Calculated properties

PET-OMat-S (machine-learned potential) run on NiCo₃GeSi₃ [R3, #146], (0001)-plane biaxial strain: +1% finished: energy relative to the unstrained cell = 2.365 meV/atom, mean in-plane stress, positive in tension = 3.279 GPa
PET-OMat-S (machine-learned potential) run on MoWTa [Fmm2, #42], +1.5% axial strain in the [100] direction finished: volume = 16.7 Å³/atom